{"compound": "Ag2In2SeS3", "space_group": "C2", "method": "HSE06", "computed energy band gap [eV]": 1.35}
{"compound": "LiInTe2", "space_group": "P-4m2", "method": "GW (G₀W₀@r²SCAN)", "computed energy band gap [eV]": 2.13, "measured": "LiInTe2 (chalcopyrite, I-42d): band gap 1.46 eV"}
{"compound": "Lu4B6O15", "space_group": "R3", "method": "HSE06", "computed energy band gap [eV]": 6.59}
{"compound": "K10Cd4Si4O17", "space_group": "R3c", "method": "r²SCAN+rVV10", "computed energy band gap [eV]": 2.96}
{"compound": "ordered Mg0.75Hg0.25Se", "space_group": "P-43m", "method": "HSE06", "computed energy band gap [eV]": 2.33}
{"compound": "Bi2Ni2O7", "space_group": "R-3m", "method": "r²SCAN+U", "computed energy band gap [eV]": 0.00}
{"compound": "Mo3B2", "space_group": "P4/mbm", "method": "r²SCAN", "computed energy band gap [eV]": 0.00}
{"compound": "ZnBe2Te3", "space_group": "I-4m2", "method": "r²SCAN+rVV10", "computed energy band gap [eV]": 2.27}
{"compound": "ordered Ge0.5Si0.5Se2", "space_group": "I-4", "method": "HSE06", "computed energy band gap [eV]": 2.55}
{"compound": "Ra2HgSn", "space_group": "Fm-3m", "method": "HSE06", "computed energy band gap [eV]": 0.33}
{"compound": "Pd4BH3", "space_group": "Pbam", "method": "r²SCAN", "computed energy band gap [eV]": 0.00}
{"compound": "Sn7Te3S10Cl8", "space_group": "P1", "method": "r²SCAN+rVV10", "computed energy band gap [eV]": 0.26}